Simulation summary

r²SCAN+U predicts that manganese indium tungsten oxide (MnInWO6) [P42nm] has a valence-band effective DOS at 300 K of 1e+20 cm^-3, an energy separation to the next valence band of the same spin of 0.00 eV and an energy distance to the opposite-spin VBM of 1.01 eV.
r2SCAN gives Ni5Pt2Cu intermetallic [I4/mmm] a Ni–Cu nearest-neighbor distance of 2.46 Å, a shortest Ni–Ni distance of 2.46 Å and a Ni–Pt nearest-neighbor distance of 2.61 Å.
r2SCAN predicts that barium gold tin germanide (Ba2Au3SnGe4) [P-4m2] has an average Bader volume of Ba of 25.7 Å³, an average Bader volume of Au of 25.9 Å³, an average Bader volume of Sn of 24.6 Å³ and an average Bader volume of Ge of 20.5 Å³.
r2SCAN predicts that manganese palladium germanide (MnPd5Ge) [P4/mmm] has a DOS(EF) of 0.28 per eV per atom.
r2SCAN predicts that RhPd5In2 intermetallic [Pbam] has a per-atom electron population of the occupied Rh(4d) states of 8.4, a band center ε_4d − EF of occupied Rh states of -1.89 eV, a per-atom electron population of the occupied Pd(4d) states of 9.3, a band center ε_4d − EF of occupied Pd states of -2.66 eV, a per-atom electron population of the occupied In(5s) states of 1.1 and a band center ε_5s − EF of occupied In states of -6.16 eV.
r2SCAN predicts that CaC2-type YbC2 has a mean Bader charge on ytterbium atoms of 1.73 e and a mean Bader charge on carbon atoms of -0.86 e.
r2SCAN gives LaRh3Bi2 intermetallic [P21/m] a dip position in the reflection spectrum of 480 nm and a dip reflectivity R_dip of 40 %.
r2SCAN predicts that Ti2FeNi intermetallic [P4/mmm] has a bare plasma frequency ωpl of 5.21 eV, an RMS Fermi velocity of 3.87 ×10⁵ m/s, a resistivity–mean free path product (ρλ) of 7.55 ×10⁻¹⁶ Ω m², a lowest plasma frequency ωp of 5.15 eV, a maximum Drude plasma frequency of 5.24 eV and a resistivity–mean free path product along the best axis of 7.40 ×10⁻¹⁶ Ω m².